According to r2SCAN+rVV10, a surface Co atom (bonded to H and 9 Co, and to C of the adsorbate; level with the adsorbate-free surface's top heavy atom) beside intact adsorbed CoCp2 on bare Co(0001) (coverage 1.19 per nm²) (remark: partly dissociated, with a bond stretched by over 18%; at best metastable, as a reacted form is lower) has an interatomic distance between bonded Co and H atoms of 1.85 Å, a smallest bond length d(Co–Co) of 2.36 Å, a longest Co–Co bond length of 2.52 Å and a substrate–adsorbate bond distance d(Co–C) of 2.21 Å.